First-principles data

gas-phase reaction ReI(CO)5 → ReI(CO)4 + CO | ωB97M(2)//PBE0-D3(BJ) (remark: not checked against measurements) | bond dissociation enthalpy at 298 K: 141.4 kJ/mol
the gas-phase reaction Zr(tBu)Cl3 → ZrCl3 + tBu | CCSD(T)//PBE0-D3(BJ) (remark: not checked against measurements) | bond dissociation enthalpy at 298 K: 261.7 kJ/mol
gas-phase reaction W(PF3)3 → W(PF3)2 + PF3 | r²SCAN-D4//PBE0-D3(BJ) (remark: this method missed its lab check) | bond dissociation enthalpy at 298 K: 286.4 kJ/mol
gas-phase reaction Ti(MeCp)(OMe)3 → Ti(MeCp)(OMe)2 + OMe | PBE0-D3(BJ) (remark: not checked against measurements) | bond dissociation enthalpy at 298 K: 331.2 kJ/mol | ΔS(298 K, 1 bar) for the reaction: 181 J/(mol K)
gas-phase reaction Ru(PhEt)(dmbd) → Ru(PhEt) + dmbd, PhEt: ethylbenzene, dmbd: 2,3-dimethylbutadiene | ωB97M-V//PBE0-D3(BJ) (remark: not checked against measurements; unsure, as CCSD(T) disagrees) | bond dissociation enthalpy at 298 K: 343.9 kJ/mol | ΔrG (298 K, 1 bar): 279 kJ/mol | ΔrG (500 K, 1 bar): 235 kJ/mol | ΔrG (700 K, 1 bar): 191 kJ/mol
the gas-phase reaction LaCp2(SiH3) → LaCp2 + SiH3 | ωB97M-V//PBE0-D3(BJ) (remark: not checked against measurements) | bond dissociation enthalpy at 298 K: 263.4 kJ/mol | ΔrG (298 K, 1 bar): 223 kJ/mol | ΔrG (500 K, 1 bar): 194 kJ/mol | ΔrG (700 K, 1 bar): 166 kJ/mol
the gas-phase reaction SbCl2(SH) → SbCl2 + SH | PBE0-D3(BJ) (remark: not checked against measurements) | bond dissociation enthalpy at 298 K: 255.1 kJ/mol | ΔS(298 K, 1 bar) for the reaction: 146 J/(mol K)
gas-phase reaction Ga(allyl)Cl2 → GaCl2 + allyl | ωB97M-V//PBE0-D3(BJ) (remark: not checked against measurements) | bond dissociation enthalpy at 298 K: 241.8 kJ/mol | ΔrG (298 K, 1 bar): 195 kJ/mol | ΔrG (500 K, 1 bar): 160 kJ/mol | ΔrG (700 K, 1 bar): 126 kJ/mol